Q: What does r2SCAN meta-GGA give for Si<sub>4</sub>Ta<sub>3</sub>Zr [#6] (at p = 2 GPa)?
A: The lattice parameter a is 5.037 Å, the b-axis lattice constant is 3.775 Å, the unit-cell edge length c is 6.543 Å, the ρ is 9.964 g/cc, the average nearest-neighbor distance is 2.511 Å and the mean distance d<sub>avg</sub> of the 7 nearest atoms from the Ta site is 2.654 Å.